* pair of neutral K and Ga atoms in vacuum, lowest-energy state found, with respect to the isolated atoms: scalar-relativistic PBE0 (remark: not checked against measurements) interaction energy ΔE_int at 0.5 Å 1122.9 eV, interaction energy ΔE_int at 0.6 Å 600.4 eV, interaction energy ΔE_int at 0.7 Å 348.0 eV, interaction energy ΔE_int at 0.8 Å 217.5 eV, interaction energy ΔE_int at 0.9 Å 142.8 eV, interaction energy ΔE_int at 1 Å 95.81 eV
* aqueous [Ni(C2H2O2S)(H2O)4] complex, octahedral, triplet, ligand bound by 1 carboxyl O and 1 thiol S; ligand, in any protonation state: thioglycolate: B3LYP-D4/C-PCM with no outer waters bond distance d(O–H) for the H with the most positive atomic charge 0.971 Å, zero-point energy (ZPE) 367.3 kJ mol⁻¹, Ni coordination number 6